compound; space group; system; theory; remark; result
InGeTe3; R-3; -4.5% biaxial strain in the (0001) plane; r2SCAN+D3(BJ); -; "energy difference ΔE with respect to the unstrained lattice 43.54 meV/atom; average in-plane stress (tensile positive) -5.184 GPa"
chalcopyrite copper aluminium ditelluride; -; [001] axis strained uniaxially by -1.5%; DFT (PBEsol); -; "directional harmonic mean hole mass ⟨1/mh*⟩⁻¹ 0.237 mₑ; energy difference ΔE with respect to the unstrained lattice 0.844 meV/atom; tension-positive uniaxial stress -0.645 GPa"
BaMnNiP2; I-4m2; +1.5% shear strain between [001] and [100]; r2SCAN meta-GGA; -; "mean density of states in a window of roughly ±0.2 eV centred on EF 0.405 states/eV per atom; energy difference ΔE with respect to the unstrained lattice 0.679 meV/atom; stress in shear 0.794 GPa"
Ba2Mg4Au2ZnCd; P4mm, no. 99; -; r2SCAN+rVV10; -; ΔEf -0.40 eV atom⁻¹
Ni5Mn2Sb; I4/mmm; -; DFT-LDA; -; total magnetic moment per atom 0.00 μB per atom
C6H2Cl2O4; P21/c, no. 14; -; HSE06+D3(BJ); -; me* 3.13 mₑ
cubic barium lead oxide; Pm-3m, no. 221; -; HSE06 hybrid DFT; -; computed band gap 0.00 eV
C10H10Br2N2; P-1, no. 2; at 1 GPa; rVV10; -; me* 2.06 mₑ
RbCdInCl6; P312; -; DFT (PBEsol); without LO-TO splitting; ω_max(Γ) 263 cm^-1
Cr2CdC; Cm, no. 8; 120° spiral magnetic order; DFT (PBEsol); doubtful; total magnetic moment per atom 0.00 μB per atom
Ru4AgGa5; P4/mmm, no. 123; -; PET-MAD-S 1.6 (machine-learned potential); -; compression modulus 154 GPa
W2MnPd9; P4/mmm, no. 123; -; r2SCAN+rVV10; -; cell volume per atom 14.8 A^3/atom
Ge13C; Imm2, no. 44; -; PET-OMAD-S (machine-learned potential); -; "G_VRH 41.52 GPa; Young's modulus (Voigt–Reuss–Hill average) 104.2 GPa; νH 0.255; empirical Vickers hardness estimate 6.270 GPa; longitudinal sound velocity vl (polycrystalline) 4.827 km/s; polycrystalline shear wave velocity 2.767 km/s"
K4Ta3NbO12; Im-3m, no. 229; biaxially strained by -1% in the (111) plane; r2SCAN-L; -; cell volume per atom 12.7 A^3/atom
ScPtCo2; P4/mmm; -; HSE06 hybrid DFT; -; computed band gap 0.00 eV
W3MnSe8; R-3m, no. 166; -; rev-vdW-DF2; -; total magnetic moment per atom 0.13 μB per atom